hydroxylated bixbyite In2O3(111), with 3.4 bridging OH per nm², cell area 1.78 nm² by HSE06//r2SCAN+rVV10 -> highest occupied level of the slab (relative to vacuum) -6.43 eV, lowest unoccupied level of the slab (relative to vacuum) -3.70 eV
fifth intermediate in the aqueous cleavage of the Si-N bond of Si(NH2)F2-NHSiH3 (a cluster model of silicon nitride) by water (helped by H3PO4), 3 further explicit waters, etchant at 1 mol/L, associative path; at this point: adduct by B3LYP-D4/C-PCM -> Si-N distance (bond to the leaving group) 1.917 Å, Si-O distance (new bond) 1.625 Å, angle between the new bond and the bond to the leaving group 96 degrees
(0001)-oriented β-Si₃N₄ with surface concentrations of 6.0 × 10¹⁴ NH₂/cm² and 6.0 × 10¹⁴ NH/cm², O atom (in a molecule with no bond to the surface; bonded to C; accepting an H bond from N) of intact adsorbed HCOOH, areal coverage of 0.67 per square nanometer by HSE06 ΔSCF on r2SCAN+rVV10 geometries (remark: not checked against measurements) -> core-level O 1s binding-energy shift (relative to O bonded to C in gaseous HCOOH) -2.61 eV
cubic ordered InAs₀.₂₅P₀.₇₅ [P4̄3m, no. 215], point defect Sn_P, atomically ordered alloy by r2SCAN+rVV10 with HSE06 band edges (remark: this method missed its lab check) -> highest stable charge 1 e, lowest stable charge -1 e
amorphous SiO₂ surface carrying 4.1 × 10¹⁴ OH/cm², band of the antisymmetric C-H stretch of CH3 bonded to N (the higher in wavenumber of 2 such; 3 modes per cell) at the reacting site before the step O-H* + O-Hf(NEtMe)3* → (O)2Hf(NEtMe)2* + HNEtMe (earlier: Hf(NEtMe)4 binds at O-H and loses NEtMe as HNEtMe), simulation cell of 1.5 nm² by rev-vdW-DF2 (remark: not checked against measurements; one small patch, and a learned potential made the glass) -> infrared intensity (per cell, field normal to the surface) 160 km/mol
atomic H adsorbed on Si(111), with one F on each top Si atom, coverage 0.87 per nm² by ωB97M-V//r2SCAN+rVV10 (remark: not checked against measurements; an idealized termination; a bond of the surface opens) -> adsorption energy (negative if bound) -0.88 eV, adsorption energy (against half a free H2 molecule) 1.48 eV
theta-alumina, point defect V_Al, charge +2, spin 3/2, on the Al site with 4 O at a mean 1.77 Å, about C1 symmetry, nucleus: O with 3 Al at 1.80 to 1.96 Å, 2.98 Å from the atom with the most spin by HSE06 (remark: a lower, rearranged state exists; the state is in doubt; the ground state is unsure) -> net p spin on the atom (in its PAW sphere) 0.430 electrons
gas-phase reaction YMe3 + H2O → YMe2(OH) + CH4 by CCSD(T)//PBE0-D3(BJ) (remark: not checked against measurements; the reactants first form a complex; the barrier from the reactants' complex may be much higher) -> activation enthalpy at 298 K (one step, from separated reactants) -96.0 kJ/mol
silyl-transfer reaction RhCl(CO)₂ + SiH₂Cl₂ → Rh(SiHCl₂)(CO)₂ + HCl in the gas phase by ωB97X-D3(BJ) -> transition-state entropy at 298 K and 1 bar (relative to the separated reactants, singlet path, step 2 of 2) -164.3 J/(mol K), zero-point contribution to the transition-state enthalpy (relative to the separated reactants, singlet path, step 2 of 2) -7.1 kJ/mol
initially bare amorphous InGaZnO4, after adsorbing 7.7 HF per nm², 1.16 nm² cell by r2SCAN+rVV10 (remark: a rebuilt layer, which a real surface needn't reach; one patch of a glass that a learned potential made) -> mean Bader charge before the modification (lifted surface O bonded to 2 H of the added atoms) -1.27 e, mean Bader charge after the modification (lifted surface O bonded to 2 H of the added atoms) -1.24 e, mean length of the intact back bonds to Zn before the modification (lifted surface O bonded to 2 H of the added atoms) 1.866 Å, mean length of the intact back bonds to Zn after the modification (lifted surface O bonded to 2 H of the added atoms) 2.085 Å
gaseous Cr(OH)2⁻, sextet, anion of: dihydroxochromium by B2GP-PLYP-D3(BJ)//ωB97X-D3(BJ) -> electronic energy of the quartet relative to the sextet 0.42 eV
a regular Si-O bond near the interface of orthorhombic Hf0.5Zr0.5O2(100) on amorphous SiO2, 0.6 Å into the amorphous SiO2 from interface 1, total charge 0, reaction: Si-O + H2 → Si-H + H-O by r2SCAN (remark: one path at one site in one model; may include a change elsewhere in the stack; not checked against measurements) -> forward barrier 2.76 eV, reverse barrier 0.58 eV, reaction energy (final less initial state) 2.17 eV